crystal	case	functional	remark	¹⁷O quadrupolar coupling constant C_Q [MHz]	quadrupolar asymmetry parameter η$_{Q}$
low-density amorphous InGaZnO$_{4}$ (5.24 g/cm³)	O atom (bonded to 2 Ga and 1 Zn; 2.84 Å from the defect) at interstitial H (charge -1; as H on metal; nearest metals Zn at 1.6 Å, In at 2.0 Å, Ga at 2.9 Å, Ga at 3.1 Å and In at 3.3 Å)	r²SCAN	such values missed their lab check; a learned potential made the glass; usually not the lowest form at this charge	4.60	0.59